Computed values

LaPdP (P6̄m2, #187) | HSE06 hybrid DFT | theoretical band gap Eg: 0.0 eV
YTiO₃F (C2/m, #12) | r2SCAN meta-GGA | principal EFG component Vzz at the Y site: 8.70 ×10²¹ V/m² | quadrupole asymmetry parameter for yttrium: 0.50 | principal EFG component Vzz at the Ti site: -1.58 ×10²¹ V/m² | quadrupole asymmetry parameter for titanium: 0.21 | absolute value of the nuclear quadrupole coupling constant of titanium: 9.42 MHz | highest pure quadrupole resonance frequency of titanium: 2.01 MHz
Nb₄CuC₂S (P6̄m2, #187) | r2SCAN meta-GGA | ΔHf: -0.6 eV per atom
SrNiPdSn₂ (I4̄m2, #119) | r2SCAN meta-GGA | absolute value of the nuclear quadrupole coupling constant of nickel: 1.69 MHz | highest pure quadrupole resonance frequency of nickel: 0.847 MHz | principal EFG component Vzz at the Pd site: 2.12 ×10²¹ V/m² | quadrupole asymmetry parameter for palladium: 0.00 | absolute value of the nuclear quadrupole coupling constant of palladium: 33.8 MHz | highest pure quadrupole resonance frequency of palladium: 10.1 MHz
Ba₄Fe₃O₁₀ (I4/mmm, #139) | r2SCAN+U | theoretical energy gap Eg in the insulating spin channel: 1.17 eV
La₃ZrAs₄ (Cmmm, #65) | r2SCAN+rVV10 | K0: 83 GPa
Rb₄Be₃O₅ (C2/c, #15) | r2SCAN meta-GGA | ΔE(VB1–VB2): 0.00 eV
Ti3MoIr (Cmcm) | r2SCAN meta-GGA | elastic shear modulus: 87.0 GPa | tensile modulus: 225 GPa | Poisson's ratio (μ): 0.29 | mass per unit volume: 9.19 g/cm^3 | B: 178 GPa | AU: 0.27